First-principles data

Crystal	Space group	System	Theory	Result
HgAg2GeSe2S2	C2	antisite Ge on the S sublattice	r2SCAN+rVV10, against HSE06's band edges	defect's donor level, below the conduction-band bottom 0.85 eV; defect's deepest level, from the nearer band edge 0.23 eV; peak of the defect's emission 0.00 eV; defect's classical barrier to capture 0.03 eV
(10-11)-oriented Ru2CaO6 surface	P-31m	-	r²SCAN	surface energy 0.93 J/m2
(310)-oriented antiperovskite ZnMn3N surface	Pm-3m	-	r²SCAN	surface energy 1.65 J/m2
ordered Hf0.5Zr2.5C2	C2/m	compare: mixture	RPBE	volume in RPBE 15.80 Å³ per atom; formation energy in RPBE -0.696 eV per atom
In5KS7	P21/m	-	r²SCAN	formation energy -0.89 eV/atom
CsCl-type MgPd	Pm-3m	(221) surface	r²SCAN	surface energy 1.37 J/m2
(20-1)-oriented Zn3IrLa2 surface	Cm	-	r²SCAN	adsorption energy of whole CH4 in r2SCAN -0.15 eV
W3Ta4Ti	R3m	-	r²SCAN	density 16.25 g/cm³; energy above competing phases 54 meV/atom; cohesive energy 7.58 eV/atom; states at Fermi level 0.99 per eV per atom